DFT results

At the rev-vdW-DF2 on r2SCAN+rVV10 geometries level, the reaction Si-Si + HBr → Si-Br + H-Si of one molecule with one Si-Si bond in glassy SiO_x at x = 1.75 (Si40O70 structural model) (one typical bond, r = 2.35 Å, attacked Si with CN_O = 3 and CN_Si = 1, leaving Si with CN_O = 3 and CN_Si = 1, leaving-atom angles to the bond 106°/109°/117°) (remark: barely checked against measurements; the glass is a bond-switching model; other bonds change too; probably about 0.2 eV too low, to judge by coupled cluster on molecules) shows a reaction barrier measured from the free molecule and the empty glass of 1.88 eV and an activation energy relative to the molecule's lowest-energy state next to the bond of 1.93 eV.
At the r²SCAN level, an O atom (bonded to 3 In and 1 Zn; 3.71 Å from the defect) at an O vacancy (charge 0; the missing O was bonded to 3 In and 1 Zn; nearest metals In at 1.7 Å, In at 2.2 Å, Zn at 2.3 Å, In at 2.7 Å and Zn at 3.4 Å) in In-Zn-O in the amorphous phase (In:Zn at. ratio 2:1) (remark: not checked against measurements; a learned potential made the glass; it may ionize in a larger cell; with the core hole its sign may differ) shows an initial-state chemical shift of the O 1s binding energy from its mean in the defect-free film of 0.02 eV and an initial-state O 1s core-level shift (CLS) from the same atom's binding energy in the pristine structure of -0.17 eV.